First-principles data

Compound & Functional & Work of separation W$_{sep}$ [J m⁻²] & Shortest film–substrate distance [Å] & Interfacial dipole energy [eV] \\
\hline
LaOF(001)/ZnRh$_{2}$O$_{4}$(100) junction & r²SCAN+rVV10 & 1.88 & 2.03 & 0.115 \\